Q: What does a mean-field microkinetic model on optB88-vdW//rev-vdW-DF2 (worse than guessing on published processes) give for thermal Ru ALD on the Ru(0001) surface with Ru(PhEt)(1,3-CHD) precursor followed by N2H4 co-reactant (doses: 10 Pa for 2 s then 100 Pa for 10 s, with 5 s purges, PhEt: ethylbenzene, chd: 1,3-cyclohexadiene) (remark: this model missed its lab check; the model has no sink for the precursor's carbon, so any that stays limits growth; self-limited growth)?
A: The net growth per cycle (GPC) of Ru at 400 °C is 2.0 atoms/nm².